At the HISS level, a (001) slab of Ti3Zn2N [P4132, no. 213] (8.4 Å film) shows a work function φ of 3.7 eV.